{"compound": "ScNaTe2", "space_group": "R-3m", "method": "r2SCAN+rVV10", "electron density-of-states effective mass [mₑ]": 1.9, "N_c at room temperature [per cm³]": 6.7e+19, "energy separation to the next conduction band [eV]": 1.13, "effective mass of holes [mₑ]": 0.41, "m_dh* [mₑ]": 0.96, "hole effective density of states (Nv) at room temperature [per cm³]": 2.4e+19}
{"compound": "RaCu2S2", "space_group": "I4/mmm", "method": "r²SCAN", "electron density-of-states effective mass [mₑ]": 0.60, "N_c at room temperature [per cm³]": 1.2e+19, "energy separation to the next conduction band [eV]": 0.57, "effective mass of holes [mₑ]": 1.3, "m_dh* [mₑ]": 3.1, "hole effective density of states (Nv) at room temperature [per cm³]": 1.4e+20}